Calculated properties

## orthorhombic Sc2GaTiO6 (Ibca)
r2SCAN+U results
volume: 11.2 Å³/atom

## tetragonal MnBe3 (I4/mmm), double counting: fixed, bands: pbesol, kelvin: 300
PBEsol+DMFT at 300 K with a fixed double counting, paramagnetic results
paramagnet's gap by DMFT: 0.0 eV
mass enhancement by DMFT: 2.45
electronic heat capacity coefficient γ by DMFT, per formula unit: 14.0 mJ/(mol K²)
paramagnet's largest lasting local moment along one axis by DMFT: 0.61 μB
largest instantaneous local moment along one axis by DMFT: 1.81 μB

## orthorhombic NiPd2F6 (Pbcn)
r2SCAN+U results
net moment: 0.00 μB/atom

## K2Ba2GaGe2 (C2/m)
r²SCAN results
energy of formation: -0.39 eV/atom

## orthorhombic Hf2V5Ni3 (Pmma)
r²SCAN results
theoretical band gap: 0.00 eV

## YCoHfN3 (Pnma)
r²SCAN results
energy of formation: -1.36 eV/atom

## monoclinic Fe3N2S (Cc)
r²SCAN results
density: 4.82 g/cm³
energy above competing phases: 43 meV/atom
cohesive energy: 4.66 eV/atom

## monoclinic MnVSe3F (Cm)
r2SCAN+rVV10 results
density: 5.29 g/cm³
states at Fermi level: 0.33 per eV per atom

## Ca2OTe (Cmcm)
r²SCAN results
net moment: 0.00 μB/atom

## Li2BaTe2 (Pnma)
r2SCAN+rVV10 results
density: 4.66 g/cm³
energy above competing phases: 18 meV/atom
cohesive energy: 3.62 eV/atom

## TiW2Mn (F-43m), double counting: fixed, bands: r2scan, kelvin: 600
r2SCAN+DMFT at 600 K with a fixed double counting, paramagnetic results
paramagnet's gap by DMFT: 0.0 eV
mass enhancement by DMFT: 1.20

## triclinic GaB (P-1)
r²SCAN results
density: 5.27 g/cm³
energy above competing phases: 119 meV/atom
cohesive energy: 4.40 eV/atom
states at Fermi level: 0.19 per eV per atom